Computed values

Hg2Zn3Te5 (R3m), (11-20) surface, thickness t = 8.8 Å
functional: r2SCAN
ionization potential: 5.34 eV

Li2SrAsH (Cmcm), (100) surface, thickness t = 8.4 Å
functional: SG4
ionization potential: 3.64 eV

Ag2HfCl6, Zn incorporated on the Ag sublattice in a sheet, 1 in every 8 substituted
functional: r2SCAN
ionization potential: 4.33 eV

Ge2Si (P21), (100) surface, 11.7 Å film with H-terminated surfaces
functional: HSE06
ionization potential: 5.24 eV

Mg2CdZn2Se5 (I-4m2), (100) surface, thickness t = 8.2 Å
functional: PBEsol
ionization potential: 5.80 eV

Al2S2Se (C2/m), sheet, 1 layer
functional: r2SCAN+D3(BJ)
remark: doubtful
ionization potential: 6.09 eV

TiSnPtS6 (R3), 2D slab, 4 layers thick
functional: r2SCAN+D3(BJ)
remark: doubtful: the cells may differ in a second way, such as a distortion that only some of them made, so their differences needn't come from the stated change
ionization potential: 6.61 eV

In2GaP2Sb (Imm2), (010) surface, thickness t = 12.5 Å
functional: r2SCAN+D3(BJ)
ionization potential: 4.76 eV

NaPoSe2 (I41/amd), (110) surface, thickness t = 8.4 Å
functional: PBEsol
ionization potential: 4.47 eV

CaPS3, 2D slab
functional: LDA
ionization potential: 7.01 eV

Al2BP2As (I-4m2), (100) surface, 3.6 Å film
functional: mBEEF
ionization potential: 5.56 eV

Bi2Sb4S3Te6 (Cm), 2D slab, 2 layers thick
functional: HISS
remark: doubtful
ionization potential: 5.43 eV

MgCdSSe (Pmc21), (010) surface, thickness t = 21.5 Å
functional: HSE06
ionization potential: 6.70 eV

FrZnBi, (11-20)-cut slab, about 9 Å thick, with arsenic in place of the outermost bismuth
functional: HSE06
ionization potential: 3.61 eV

Ge5S2Se2Te (R3m), (11-20) surface, 3.9 Å film
functional: PBEsol
ionization potential: 4.99 eV

CmCl3 (P63/m), (0001) surface, thickness t = 4.1 Å
functional: optPBE-vdW
ionization potential: 7.47 eV